Calculations on the reaction Zr* + 4 F* + 2 PMe3(g) → Zr vacancy + ZrF4(PMe3)2(g) at a top Zr atom (originally bonded to 6 F; already out on the surface, 6.4 Å from its lattice site) on fluorinated (-111) surface of monoclinic ZrO2 with 18.0 F atoms per nm² (in a rebuilt form of the surface, 1.33 nm² cell) with rev-vdW-DF2//r2SCAN+rVV10 (remark: not checked against measurements; the surface has many rebuilt forms, and lower ones may exist; the surface is metastable, as it has a lower form) yield an overall reaction energy per atom removed of 0.60 eV.